tetragonal BaIrPb [P4/nmm, No. 129], external pressure of 2 GPa | GGA-PBEsol | 589 nm reflectivity 48.78 % | index of refraction at 589 nm 2.715 | extinction coefficient at 589 nm 2.720 | index of refraction at 193 nm 1.357 | extinction coefficient at 193 nm 2.077